First-principles data

| crystal | symmetry | system | theory | remark | result |
|---|---|---|---|---|---|
| cubic ruthenium monoaluminide | #221 | vacancies created by randomly removing Al atoms, 11.8 per 100 lattice sites, or 24% of the Al sites | PBEsol | - | density 8.14 g/cm³; volume change from the perfect crystal with as many sites (uncertain by 0.5 points or more) -5.9 % |
| ZrO2:Ti (Pca2₁, Ti on 6.25% of cation sites) | - | (001) film at -1% biaxial strain, one quasi-random Zr30Ti2O64 cell, uniform polarization reversal through the tetragonal structure | r2SCAN | not checked against measurements | switching barrier 42.2 meV per formula unit; energy of the reversed state relative to the start, with the dopants left in place 2.7 meV per formula unit; spontaneous polarization (half the charge switched along c) 54.6 μC/cm² |
| insertion InCl3(g) + SiF2(g) → In(SiClF2)Cl2(g) | - | - | ωB97X-D3(BJ) | - | In-Cl distance (broken bond, in the product) 3.74 Å; In-Cl Mayer bond order (broken bond, in the product) 0.05; In-Si distance (new bond in the product) 2.52 Å; In-Si Mayer bond order (new bond in the product) 0.90; Si-Cl distance (new bond in the product) 2.02 Å; Si-Cl Mayer bond order (new bond in the product) 1.22 |
| hydrogen interstitial close to the amorphous Al2O3/amorphous In3GaZn2O8 interface | - | 0.2 Å into the amorphous Al2O3 from interface 2, bonded to 1 O at charge +1, bonded to 1 Ga at charge -1, Fermi level at the VBM of amorphous In3GaZn2O8, against H2 molecules | HISS | one site in one model; not checked against measurements | formation energy (charge -1) 4.19 eV |
| 0.50 ML O/Mo(110) in the (2×1) phase (3-fold hollow sites) | - | reaction Hf(NMe2)4 → C8H23HfN4* + H* (by C-H scission, on the surface's metal atoms; Hf(NMe2)4 = tetrakis(dimethylamido)hafnium), 1.12 nm² cell | RPBE//r2SCAN+rVV10 | r2SCAN+rVV10 missed its lab check on barriers; a lower path may exist; crowded by its periodic images; other bonds change too; the adsorbed molecule has a nearly broken bond | activation barrier (from the adsorbed state) 0.77 eV |
| reaction Si2H6* → SiH3SiH2* + H* on Si-terminated CoSi2(111) precovered with 5.4 SiCl per nm² | - | 1.12 nm² cell | rev-vdW-DF2 | not checked against measurements | reaction energy (each species adsorbed separately) -0.65 eV |
| COOH* → CO2* + H* on the Mo/N-terminated β-Mo2N(001) surface | - | - | harmonic transition-state theory on RPBE//rev-vdW-DF2 | - | log10 of the forward rate constant in s⁻¹ (200 °C) 3.8; log10 of the forward rate constant in s⁻¹ (300 °C) 5.3; log10 of the forward rate constant in s⁻¹ (400 °C) 6.4; log10 of the backward rate constant in s⁻¹ (300 °C, per site at unit coverages) -2.2 |
| [ZnF4]²⁻ anion in water | - | tetrahedral, singlet | ωB97M-V/SMD//B3LYP-D4 with no outer waters | - | HOMO energy -10.959 eV; LUMO energy (may be a diffuse state) 0.980 eV; continuum solvation energy -882.9 kJ/mol; dipole moment (about the center of mass) 0.01 D |